| formula | case | method | C_Q(⁶⁹Ga) [MHz] | N↑ − N↓ in the atom's Voronoi cell [electrons] |
|---|---|---|---|---|
| wurtzite gallium mononitride | point defect Va_Ga, charge 0, spin 3/2, about C3v symmetry, nucleus: Ga with 4 N at 1.94 to 1.96 Å, 4.93 Å from the atom with the most spin | r²SCAN on HSE06 geometries | 3.94 | -0.001 |